Crystal & Symmetry & Theory & Energy offset between the first and second valence bands [eV] \\
\hline
MgC₂S₂O₆F₆ & #148 & r2SCAN+rVV10 & 0.00 \\
KPrSiSe₄ & #4 & r2SCAN+rVV10 & 0.05 \\
AgBi2VO6 & R3 & DFT-r2SCAN & 0.29 \\
Tl3Tb2HoTe6 & C2/m & r2SCAN+rVV10 & 0.91 \\
KH₂PO₂ & #15 & DFT-r2SCAN & 0.25 \\
C₁₀H₂₂O₄ & #14 & r2SCAN+rVV10 & 0.00 \\
CsKCN₂ & #8 & DFT-r2SCAN & 0.11 \\
C18H9Cl2N3O3 & P-1 & r2SCAN+rVV10 & 0.03 \\
MgSb₂Se₄ & #36 & r2SCAN+rVV10 & 0.11 \\
RaNiH6 & R-3m & DFT-r2SCAN & 0.20 \\
Cs₆Au₂H₃Cl & #12 & r2SCAN+rVV10 & 1.25 \\
LiYSiO₄ & #14 & DFT-r2SCAN & 0.04 \\
ordered Cs₀.₅Rb₁.₅KSb & #156 & r2SCAN+rVV10 & 0.04 \\
Y₂ScSbO₇ & #74 & DFT-r2SCAN & 0.40 \\
C₁₀H₁₆BrN₃ & #9 & r2SCAN+rVV10 & 0.00 \\
ZnIr₂Te₄ (zinc iridium telluride) & #227 & r2SCAN+rVV10 & 0.00 \\
Na₂BaSiO₄ & #121 & DFT-r2SCAN & 0.13 \\
Y2MgS4 & Cmc21 & DFT-r2SCAN & 0.18 \\
Ca8H2As4O & I4/mmm & DFT-r2SCAN & 0.12 \\
Cs₂SiBr₆ & #225 & r2SCAN+rVV10 & 0.00 \\
Rb2ZrTe3 & P21/c & r2SCAN+rVV10 & 0.00 \\
Sr6HfO8 & Fm-3m & DFT-r2SCAN & 0.00 \\
CuGaGeS₄ & #82 & DFT-r2SCAN & 0.00 \\
KPm₂AgS₄ (potassium promethium silver sulfide) & #63 & r2SCAN+rVV10 & 0.09 \\